Relaxed structures from a DFT study of these cases:
- C on Si's site with added H near the interface of pseudomorphic Si0.75Ge0.25 on Si(001)
- C on Si's site near the interface of pseudomorphic Si0.75Ge0.25 on Si(001)

They can include metastable forms and reference structures, such as a clean host or a free molecule. Learned potentials proposed many of the starting structures, and made any amorphous part.

A periodic cell (CGe30HSi209, net moment 1 μB), relaxed in r2SCAN:
241
Lattice="12.174 0 0 0 12.174 0 0 0 32.9198" pbc="T T T"
Si 7.906 0.598 0.688
Si 11.555 1.853 0.693
Si 3.031 3.03 0.712
Si 6.673 4.285 0.69
Ge 10.336 5.473 0.715
Si 1.821 6.682 0.71
Si 5.461 7.922 0.705
Ge 9.113 9.134 0.714
Ge 0.62 10.309 0.693
Si 4.261 11.563 0.716
Ge 0.01 0.027 2.091
Si 3.657 1.215 2.083
Ge 7.308 2.444 2.086
Si 10.967 3.634 2.108
Si 2.406 4.851 2.065
Si 6.104 6.108 2.058
Si 9.749 7.31 2.12
Si 1.228 8.481 2.11
Si 4.854 9.738 2.089
Si 8.471 10.979 2.089
Ge 4.25 5.498 3.444
Si 7.911 6.712 3.441
Si 1.863 0.611 3.472
Si 5.47 1.799 3.466
Si 9.163 3.03 3.48
Si 0.604 4.275 3.464
Si 11.581 7.896 3.479
Si 3.039 9.137 3.471
Si 6.67 10.354 3.464
Ge 10.306 11.569 3.5
Si 6.093 0.006 4.845
Si 3.619 7.323 4.848
Si 7.302 8.521 4.795
Si 10.979 9.713 4.834
Si 2.471 10.977 4.832
Si 9.727 1.246 4.899
Ge 1.217 2.437 4.875
Ge 4.875 3.629 4.882
Ge 8.538 4.881 4.857
Si 0.011 6.08 4.861
Si 7.895 0.644 6.229
Si 1.83 6.686 6.232
Ge 5.489 7.892 6.212
Ge 9.143 9.085 6.208
Ge 0.627 10.37 6.231
Si 4.268 11.618 6.21
Si 11.545 1.826 6.277
Si 3.039 3.052 6.291
Si 6.715 4.257 6.268
Si 10.39 5.468 6.256
Si 3.669 1.23 7.63
Si 7.316 2.445 7.628
Si 10.972 3.654 7.643
Si 2.442 4.882 7.633
Si 6.095 6.062 7.629
Si 9.737 7.255 7.624
Si 1.223 8.504 7.593
Ge 4.897 9.794 7.612
Ge 8.553 10.982 7.621
Si 0.014 0.031 7.654
Si 1.85 0.632 9.004
Si 5.492 1.862 8.991
Si 9.143 3.034 9.002
Si 0.627 4.269 9.009
Si 4.279 5.456 8.994
Si 7.921 6.656 8.98
Ge 11.57 7.92 9.01
Ge 3.022 9.148 9.012
Si 6.729 10.366 9.013
Si 10.389 11.581 9.034
Ge 6.144 0.041 10.393
Si 9.748 1.22 10.382
Si 1.268 2.458 10.371
Si 4.89 3.66 10.387
Si 8.513 4.85 10.357
Si 0.044 6.081 10.393
Ge 3.681 7.275 10.42
Ge 7.338 8.512 10.383
Si 10.972 9.767 10.42
Si 2.405 10.99 10.392
Ge 10.341 5.516 11.745
Si 7.974 0.646 11.815
Ge 11.605 1.804 11.761
Si 3.065 3.072 11.758
Si 6.721 4.262 11.755
Si 1.828 6.678 11.801
Si 5.528 7.879 11.802
Si 9.158 9.166 11.79
Si 0.627 10.349 11.779
Ge 4.256 11.582 11.78
Si 3.646 1.264 13.139
Si 1.263 8.531 13.132
Si 7.355 2.482 13.159
Ge 10.976 3.67 13.191
Si 2.466 4.872 13.162
Si 6.142 6.066 13.157
Si 9.724 7.344 13.154
Ge 4.929 9.713 13.203
Si 8.553 10.977 13.169
Si 0.03 12.14 13.175
Si 1.861 0.606 14.497
Ge 5.5 1.841 14.536
Si 0.66 4.27 14.544
Si 4.311 5.472 14.505
Si 7.94 6.71 14.55
Ge 11.58 7.954 14.523
Si 3.052 9.114 14.547
Si 10.372 11.558 14.538
Si 9.127 3.112 14.583
Si 6.782 10.348 14.594
Ge 9.735 1.23 15.919
Ge 1.244 2.421 15.928
Si 4.891 3.691 15.931
Si 3.723 7.292 15.87
Si 10.964 9.767 15.946
Si 2.478 10.978 15.864
Si 6.109 12.16 15.929
Si 8.56 4.94 15.975
Ge 0.027 6.086 15.954
Si 7.391 8.51 15.966
Si 1.933 6.684 17.25
Si 0.649 10.42 17.22
Si 7.897 0.601 17.311
Si 11.568 1.824 17.325
Si 3.082 3.071 17.31
Si 6.717 4.283 17.292
Si 5.516 7.922 17.271
Si 4.272 11.57 17.272
Si 10.368 5.541 17.408
Si 9.217 9.092 17.388
Si 1.555 8.649 18.395
Si 3.663 1.223 18.644
Si 4.92 9.756 18.631
Si 7.302 2.439 18.652
Si 10.95 3.648 18.667
Si 2.437 4.888 18.672
Si 6.098 6.1 18.65
Si 8.54 10.953 18.654
Si 0.007 12.162 18.664
Si 9.859 7.343 18.919
H 12.092 8.087 19.618
Si 1.817 0.658 20.005
Si 5.477 1.827 20.014
Si 9.133 2.995 20.023
Si 0.55 4.385 20.016
Si 4.266 5.496 20.018
Si 7.904 6.678 20.049
Si 3.111 9.181 20.01
Si 6.724 10.342 20.015
Si 10.383 11.434 20.016
C 11.221 7.797 20.262
Si 11.958 6.285 21.282
Si 10.905 9.452 21.281
Si 9.747 1.131 21.36
Si 1.174 2.506 21.354
Si 4.844 3.652 21.37
Si 8.483 4.822 21.388
Si 3.606 7.316 21.364
Si 7.255 8.5 21.392
Si 2.401 10.979 21.359
Si 6.074 12.163 21.367
Si 1.708 6.74 22.648
Si 0.544 10.259 22.643
Si 7.901 0.587 22.726
Si 11.546 1.814 22.712
Si 3.007 3.055 22.718
Si 6.658 4.241 22.743
Si 10.295 5.474 22.733
Si 5.423 7.908 22.741
Si 9.091 9.09 22.737
Si 4.233 11.565 22.723
Si 2.361 4.901 24.028
Si 12.137 12.12 24.023
Si 3.621 1.22 24.075
Si 7.282 2.414 24.088
Si 10.933 3.641 24.074
Si 6.05 6.08 24.091
Si 9.689 7.281 24.113
Si 1.192 8.522 24.086
Si 4.838 9.742 24.092
Si 8.507 10.938 24.084
Si 1.787 0.577 25.408
Si 5.449 1.815 25.441
Si 9.106 3.038 25.441
Si 0.579 4.258 25.431
Si 4.198 5.484 25.415
Si 11.535 7.904 25.444
Si 3.015 9.129 25.449
Si 6.674 10.337 25.444
Si 10.332 11.556 25.435
Si 7.868 6.681 25.468
Si 9.723 1.211 26.799
Si 1.19 2.417 26.776
Si 4.828 3.653 26.781
Si 8.491 4.854 26.814
Si 12.148 6.079 26.804
Si 3.624 7.3 26.801
Si 7.277 8.517 26.815
Si 10.936 9.733 26.805
Si 2.409 10.955 26.803
Si 6.063 12.165 26.803
Si 3.016 3.029 28.148
Si 7.891 0.603 28.159
Si 11.548 1.825 28.16
Si 6.655 4.251 28.159
Si 10.322 5.469 28.167
Si 1.802 6.691 28.164
Si 5.45 7.904 28.165
Si 9.109 9.129 28.168
Si 0.589 10.344 28.165
Si 4.237 11.56 28.166
Si 12.162 0 29.523
Si 3.635 1.217 29.526
Si 7.276 2.427 29.523
Si 10.941 3.648 29.532
Si 2.417 4.86 29.516
Si 6.06 6.078 29.525
Si 9.717 7.298 29.524
Si 1.203 8.52 29.527
Si 4.851 9.731 29.522
Si 8.504 10.958 29.529
Si 1.813 0.606 30.89
Si 5.458 1.822 30.898
Si 9.106 3.037 30.885
Si 0.601 4.259 30.888
Si 4.237 5.471 30.892
Si 7.887 6.692 30.881
Si 11.548 7.905 30.878
Si 3.036 9.121 30.89
Si 6.675 10.346 30.885
Si 10.337 11.572 30.884
Si 8.486 4.864 32.237
Si 0.01 6.095 32.245
Si 7.265 8.513 32.241
Si 10.943 9.735 32.221
Si 2.461 10.959 32.241
Si 9.73 1.219 32.257
Si 1.211 2.435 32.254
Si 4.848 3.65 32.263
Si 3.638 7.299 32.264
Si 6.075 12.168 32.258

A periodic cell (CGe30HSi209, charge +1), relaxed in r2SCAN:
241
Lattice="12.174 0 0 0 12.174 0 0 0 32.9198" pbc="T T T"
Si 7.916 0.598 0.69
Si 11.567 1.851 0.694
Si 3.04 3.031 0.711
Si 6.681 4.284 0.691
Ge 10.344 5.473 0.715
Si 1.83 6.683 0.709
Si 5.469 7.924 0.705
Ge 9.121 9.133 0.717
Ge 0.63 10.309 0.694
Si 4.27 11.564 0.716
Ge 0.014 0.026 2.092
Si 3.66 1.216 2.083
Ge 7.31 2.443 2.086
Si 10.97 3.633 2.107
Si 2.409 4.851 2.064
Si 6.106 6.108 2.057
Si 9.751 7.309 2.122
Si 1.231 8.48 2.11
Si 4.857 9.738 2.089
Si 8.474 10.979 2.092
Ge 4.249 5.502 3.442
Si 7.91 6.713 3.441
Si 1.863 0.615 3.472
Si 5.469 1.802 3.465
Si 9.162 3.033 3.479
Si 0.603 4.279 3.463
Si 11.58 7.899 3.479
Si 3.039 9.14 3.469
Si 6.67 10.357 3.465
Ge 10.306 11.572 3.501
Si 6.087 0.008 4.844
Si 3.612 7.326 4.846
Si 7.295 8.521 4.796
Si 10.973 9.715 4.835
Si 2.465 10.98 4.83
Si 9.719 1.249 4.898
Ge 1.208 2.441 4.874
Ge 4.868 3.632 4.88
Ge 8.531 4.883 4.857
Si 0.004 6.083 4.86
Si 7.885 0.649 6.229
Si 1.821 6.693 6.229
Ge 5.478 7.895 6.212
Ge 9.132 9.09 6.209
Ge 0.618 10.377 6.229
Si 4.259 11.624 6.207
Si 11.531 1.836 6.277
Si 3.028 3.059 6.288
Si 6.704 4.262 6.267
Si 10.379 5.475 6.255
Si 12.171 0.039 7.649
Si 3.653 1.236 7.625
Si 7.299 2.45 7.627
Si 10.951 3.663 7.645
Si 2.427 4.889 7.628
Si 6.077 6.063 7.631
Si 9.719 7.26 7.624
Si 1.208 8.51 7.589
Ge 4.882 9.798 7.607
Ge 8.535 10.986 7.621
Si 1.831 0.644 8.997
Si 5.471 1.869 8.988
Si 9.117 3.049 9.006
Si 0.608 4.282 9.004
Si 4.258 5.458 8.996
Si 7.899 6.664 8.982
Ge 11.552 7.93 9.005
Ge 3.005 9.157 9.005
Si 6.708 10.373 9.013
Si 10.371 11.59 9.029
Ge 6.113 0.047 10.39
Si 9.725 1.23 10.373
Si 1.248 2.472 10.363
Si 4.862 3.659 10.392
Si 8.474 4.863 10.368
Si 0.02 6.092 10.388
Ge 3.657 7.284 10.414
Ge 7.309 8.518 10.384
Si 10.949 9.777 10.414
Si 2.378 11 10.38
Ge 11.584 1.82 11.744
Ge 10.313 5.53 11.739
Si 7.945 0.662 11.801
Si 3.038 3.07 11.767
Si 6.672 4.282 11.774
Si 1.804 6.692 11.794
Si 5.494 7.89 11.806
Si 9.131 9.18 11.781
Si 0.604 10.36 11.772
Ge 4.219 11.592 11.774
Si 9.69 7.358 13.146
Si 1.233 8.541 13.129
Si 3.603 1.255 13.156
Si 7.323 2.491 13.152
Ge 10.949 3.681 13.176
Si 2.444 4.886 13.152
Si 6.075 6.088 13.188
Ge 4.876 9.724 13.197
Si 8.517 10.995 13.15
Si 0.006 12.159 13.156
Si 1.817 0.584 14.526
Ge 5.466 1.854 14.53
Si 0.643 4.277 14.514
Si 7.902 6.726 14.541
Ge 11.545 7.97 14.512
Si 10.342 11.594 14.499
Si 9.099 3.129 14.567
Si 4.23 5.512 14.561
Si 3.01 9.118 14.564
Si 6.731 10.376 14.56
Ge 9.708 1.251 15.903
Ge 1.23 2.443 15.908
Si 4.874 3.707 15.926
Ge 0.018 6.088 15.919
Si 7.309 8.539 15.919
Si 10.925 9.813 15.899
Si 2.412 10.946 15.912
Si 6.067 12.17 15.919
Si 8.54 4.955 15.96
Si 3.607 7.325 15.965
Si 7.862 0.624 17.287
Si 11.55 1.869 17.294
Si 3.074 3.075 17.294
Si 6.706 4.303 17.28
Si 5.472 7.934 17.273
Si 9.135 9.169 17.279
Si 0.565 10.38 17.274
Si 4.234 11.562 17.27
Si 10.368 5.575 17.362
Si 1.773 6.76 17.376
Si 12.147 0.035 18.628
Si 3.654 1.226 18.635
Si 7.293 2.46 18.634
Si 6.159 6.135 18.642
Si 4.79 9.724 18.64
Si 8.467 10.973 18.629
Si 10.938 3.685 18.652
Si 2.479 4.906 18.655
Si 9.938 7.495 18.736
Si 0.947 8.56 18.737
C 11.47 8.203 19.78
Si 1.824 0.592 19.982
Si 5.48 1.826 20.001
Si 9.131 3.024 20.003
Si 0.651 4.202 19.972
Si 4.321 5.496 20.006
Si 8.025 6.753 19.997
Si 2.921 9.111 19.995
Si 6.645 10.331 19.994
Si 10.325 11.546 19.965
H 11.76 7.332 20.419
Si 10.998 9.595 21.11
Si 8.524 4.863 21.339
Si 3.656 7.309 21.343
Si 9.738 1.186 21.356
Si 1.236 2.386 21.393
Si 4.884 3.652 21.361
Si 7.295 8.518 21.36
Si 2.439 10.953 21.366
Si 6.086 12.167 21.356
Si 0.14 5.681 21.667
Si 9.194 9.087 22.621
Si 0.575 10.269 22.618
Si 7.918 0.583 22.715
Si 11.562 1.783 22.718
Si 3.066 3.024 22.725
Si 6.708 4.254 22.721
Si 5.474 7.908 22.72
Si 4.268 11.556 22.719
Si 10.302 5.431 22.773
Si 1.892 6.691 22.776
Si 8.57 10.911 24.029
Si 12.16 12.096 24.035
Si 3.662 1.195 24.087
Si 7.312 2.414 24.073
Si 10.976 3.585 24.116
Si 2.454 4.811 24.122
Si 6.09 6.079 24.076
Si 9.748 7.309 24.08
Si 1.206 8.522 24.082
Si 4.877 9.731 24.079
Si 1.813 0.57 25.408
Si 5.488 1.81 25.442
Si 7.917 6.688 25.437
Si 11.569 7.899 25.449
Si 3.047 9.126 25.434
Si 6.729 10.322 25.409
Si 10.351 11.54 25.432
Si 9.118 3.02 25.456
Si 0.613 4.238 25.467
Si 4.283 5.468 25.458
Si 9.749 1.191 26.805
Si 1.218 2.392 26.801
Si 4.877 3.627 26.809
Si 8.522 4.859 26.803
Si 0 6.074 26.815
Si 3.651 7.298 26.8
Si 7.313 8.512 26.799
Si 10.96 9.726 26.81
Si 2.438 10.946 26.799
Si 6.11 12.148 26.784
Si 7.915 0.595 28.163
Si 11.568 1.811 28.171
Si 3.046 3.021 28.16
Si 6.697 4.249 28.17
Si 10.344 5.464 28.169
Si 1.831 6.687 28.167
Si 5.482 7.904 28.155
Si 9.133 9.121 28.169
Si 0.616 10.338 28.164
Si 4.274 11.552 28.15
Si 3.664 1.203 29.525
Si 7.305 2.42 29.529
Si 10.959 3.641 29.534
Si 2.438 4.855 29.52
Si 6.08 6.078 29.523
Si 9.735 7.292 29.527
Si 1.224 8.514 29.529
Si 4.876 9.727 29.517
Si 8.527 10.949 29.531
Si 0.009 12.161 29.53
Si 1.835 0.601 30.889
Si 5.479 1.819 30.899
Si 9.127 3.032 30.892
Si 0.617 4.256 30.889
Si 4.256 5.471 30.892
Si 7.902 6.691 30.883
Si 11.565 7.902 30.879
Si 3.057 9.12 30.886
Si 6.693 10.345 30.886
Si 10.354 11.565 30.889
Si 8.497 4.861 32.238
Si 0.021 6.091 32.246
Si 7.278 8.512 32.243
Si 10.955 9.729 32.225
Si 2.475 10.954 32.241
Si 9.745 1.213 32.261
Si 1.224 2.43 32.252
Si 4.86 3.648 32.261
Si 3.651 7.297 32.263
Si 6.089 12.166 32.26

A periodic cell (CGe30HSi209, charge +1), relaxed in r2SCAN:
241
Lattice="12.174 0 0 0 12.174 0 0 0 32.9198" pbc="T T T"
Si 7.922 0.603 0.69
Si 11.572 1.856 0.693
Si 3.046 3.036 0.712
Si 6.688 4.289 0.691
Ge 10.351 5.478 0.716
Si 1.837 6.688 0.709
Si 5.478 7.931 0.706
Ge 9.129 9.138 0.716
Ge 0.636 10.313 0.692
Si 4.276 11.568 0.715
Ge 0.017 0.028 2.09
Si 3.663 1.218 2.082
Ge 7.314 2.446 2.086
Si 10.973 3.635 2.107
Si 2.411 4.854 2.064
Si 6.11 6.112 2.057
Si 9.754 7.312 2.122
Si 1.234 8.483 2.109
Si 4.861 9.742 2.09
Si 8.477 10.981 2.091
Ge 4.254 5.499 3.441
Si 7.914 6.711 3.441
Si 1.867 0.612 3.471
Si 5.473 1.8 3.464
Si 9.167 3.031 3.48
Si 0.607 4.277 3.463
Si 11.584 7.897 3.479
Si 3.043 9.137 3.468
Si 6.674 10.355 3.465
Ge 10.31 11.57 3.499
Si 6.089 0.005 4.844
Si 3.612 7.32 4.845
Si 7.295 8.517 4.797
Si 10.973 9.712 4.833
Si 2.466 10.975 4.828
Si 9.721 1.245 4.897
Ge 1.21 2.436 4.873
Ge 4.869 3.628 4.879
Ge 8.532 4.879 4.858
Si 0.004 6.079 4.86
Si 7.888 0.641 6.229
Si 1.822 6.683 6.229
Ge 5.479 7.882 6.211
Ge 9.135 9.081 6.207
Ge 0.62 10.369 6.227
Si 4.261 11.615 6.205
Si 11.534 1.827 6.275
Si 3.031 3.049 6.287
Si 6.706 4.252 6.267
Si 10.381 5.465 6.257
Si 12.171 0.028 7.647
Si 3.653 1.224 7.625
Si 7.3 2.439 7.628
Si 10.953 3.651 7.646
Si 2.424 4.876 7.629
Si 6.074 6.049 7.632
Si 9.717 7.249 7.624
Si 1.204 8.499 7.586
Ge 4.878 9.786 7.604
Ge 8.535 10.976 7.619
Si 1.83 0.629 8.997
Si 5.473 1.851 8.988
Si 9.12 3.032 9.007
Si 0.61 4.264 9.008
Si 4.255 5.439 8.998
Si 7.898 6.648 8.98
Ge 11.552 7.914 9.006
Ge 3.002 9.143 9.002
Si 6.707 10.353 9.006
Si 10.372 11.575 9.026
Ge 6.109 0.024 10.385
Si 9.727 1.211 10.375
Si 1.247 2.451 10.369
Si 4.853 3.636 10.395
Si 8.473 4.845 10.365
Si 0.019 6.075 10.387
Ge 3.647 7.267 10.41
Ge 7.303 8.501 10.382
Si 10.946 9.761 10.412
Si 2.37 10.982 10.378
Ge 10.314 5.505 11.737
Si 7.946 0.625 11.791
Ge 11.587 1.791 11.753
Si 3.036 3.041 11.781
Si 6.67 4.259 11.766
Si 1.802 6.668 11.799
Si 5.484 7.874 11.799
Si 9.128 9.159 11.778
Si 0.599 10.339 11.773
Ge 4.211 11.575 11.768
Si 7.306 2.452 13.129
Si 9.69 7.335 13.136
Si 1.228 8.521 13.128
Si 3.592 1.219 13.174
Ge 10.95 3.657 13.177
Si 2.439 4.862 13.159
Si 6.059 6.065 13.172
Ge 4.855 9.704 13.189
Si 8.521 10.967 13.157
Si 0.004 12.129 13.173
Ge 5.466 1.828 14.528
Si 9.09 3.059 14.532
Si 0.642 4.248 14.527
Si 7.894 6.7 14.516
Ge 11.542 7.941 14.511
Si 6.712 10.367 14.543
Si 10.345 11.552 14.522
Si 1.809 0.54 14.558
Si 4.23 5.492 14.568
Si 2.999 9.103 14.568
Ge 9.711 1.217 15.915
Ge 1.223 2.411 15.924
Si 4.856 3.675 15.924
Si 8.473 4.881 15.888
Ge 0.017 6.072 15.923
Si 7.263 8.509 15.877
Si 10.943 9.765 15.925
Si 6.069 12.154 15.926
Si 3.588 7.31 15.96
Si 2.393 10.895 15.961
Si 9.1 9.159 17.249
Si 7.873 0.588 17.304
Si 11.552 1.824 17.315
Si 3.068 3.048 17.305
Si 6.689 4.258 17.283
Si 10.333 5.42 17.266
Si 5.46 7.92 17.27
Si 4.238 11.555 17.277
Si 1.782 6.726 17.396
Si 0.558 10.296 17.366
Si 9.457 7.206 18.434
Si 6.056 6.084 18.618
Si 4.883 9.75 18.636
Si 0.001 0.005 18.658
Si 3.657 1.215 18.65
Si 7.3 2.429 18.65
Si 10.948 3.643 18.67
Si 2.44 4.868 18.658
Si 8.514 10.948 18.661
Si 1.092 8.493 18.855
Si 1.819 0.655 20.015
Si 5.479 1.825 20.014
Si 9.137 2.994 20.017
Si 0.58 4.373 20.005
Si 4.257 5.49 20.028
Si 7.881 6.668 20.033
Si 3.064 9.162 19.991
Si 6.698 10.339 20.015
Si 10.39 11.46 20
C 0.035 8.134 20.485
H 0.888 8.42 21.123
Si 0.012 6.322 21.275
Si 11.102 9.568 21.278
Si 6.098 0 21.372
Si 9.769 1.145 21.364
Si 1.202 2.512 21.363
Si 4.879 3.658 21.372
Si 8.539 4.839 21.368
Si 3.654 7.328 21.376
Si 7.312 8.519 21.374
Si 2.436 10.989 21.372
Si 7.933 0.596 22.725
Si 11.573 1.842 22.717
Si 3.049 3.057 22.727
Si 6.709 4.257 22.732
Si 10.384 5.56 22.653
Si 1.841 6.679 22.749
Si 5.489 7.914 22.736
Si 9.209 9.085 22.659
Si 0.606 10.389 22.747
Si 4.272 11.571 22.731
Si 10.983 3.707 24.03
Si 8.58 10.93 24.038
Si 0.014 0.036 24.101
Si 3.665 1.228 24.083
Si 7.329 2.431 24.082
Si 2.457 4.867 24.106
Si 6.102 6.087 24.091
Si 9.751 7.306 24.091
Si 1.234 8.538 24.084
Si 4.889 9.746 24.087
Si 5.497 1.83 25.44
Si 9.161 3.075 25.416
Si 0.616 4.27 25.442
Si 11.584 7.923 25.446
Si 3.064 9.139 25.448
Si 6.742 10.34 25.419
Si 10.364 11.574 25.442
Si 1.848 0.623 25.454
Si 4.282 5.483 25.457
Si 7.927 6.698 25.45
Si 9.755 1.24 26.789
Si 1.227 2.447 26.809
Si 4.887 3.652 26.809
Si 8.534 4.872 26.806
Si 0.011 6.095 26.808
Si 3.665 7.312 26.808
Si 7.322 8.526 26.805
Si 10.972 9.749 26.806
Si 2.451 10.964 26.807
Si 6.114 12.17 26.785
Si 7.928 0.624 28.154
Si 11.577 1.833 28.167
Si 3.058 3.053 28.167
Si 6.709 4.261 28.17
Si 10.358 5.481 28.168
Si 1.84 6.702 28.167
Si 5.494 7.918 28.163
Si 9.146 9.139 28.168
Si 0.625 10.355 28.167
Si 4.285 11.568 28.158
Si 0.015 0.007 29.526
Si 3.667 1.223 29.523
Si 7.31 2.436 29.532
Si 10.966 3.657 29.535
Si 2.449 4.878 29.529
Si 6.092 6.089 29.525
Si 9.745 7.307 29.525
Si 1.232 8.529 29.528
Si 4.885 9.742 29.522
Si 8.534 10.972 29.522
Si 1.842 0.613 30.889
Si 5.484 1.831 30.899
Si 9.135 3.043 30.892
Si 0.626 4.267 30.89
Si 4.268 5.486 30.898
Si 7.914 6.702 30.884
Si 11.575 7.912 30.879
Si 3.065 9.131 30.888
Si 6.706 10.359 30.884
Si 10.362 11.578 30.885
Si 8.503 4.87 32.239
Si 0.026 6.1 32.247
Si 7.285 8.522 32.241
Si 10.96 9.74 32.222
Si 2.48 10.964 32.24
Si 6.094 0.002 32.259
Si 9.75 1.222 32.261
Si 1.23 2.44 32.253
Si 4.865 3.657 32.263
Si 3.659 7.309 32.267
